DFT results

With GGA-PBEsol, we obtain for SnZn2LaAs (P4/nmm) a volume of 21.5 Å³ per atom.

With MACE-MPA-0 (machine-learned potential), we obtain for TiHfSi4 (P2/c) a volume of 15.1 Å³ per atom.